First-principles data

Formula	System	Functional	Remark	log10 of the surface reaction rate constant in s⁻¹, starting from the adsorbed state, at 100 °C	log10 of the surface reaction rate constant in s⁻¹, starting from the adsorbed state, at 200 °C	log10 of the surface reaction rate constant in s⁻¹, starting from the adsorbed state, at 300 °C	log10 of the surface reaction rate constant in s⁻¹, starting from the adsorbed state, at 400 °C
α-cristobalite SiO2(101) surface with a single-silanol density of 4.9 nm⁻²	reaction O-TaCl4* + AlEt3 → O-TaEtCl3* + AlEt2Cl (ligand swap with a co-reactant; following O-H* + TaCl5 → O-TaCl4* + HCl; the grafted Ta is bonded to one O and one OH of the surface), surface supercell of 1.63 nm²	transition-state theory on r2SCAN+rVV10	not checked against measurements; a lower path may exist; the products lie above the transition state	6.9	8.0	8.8	9.3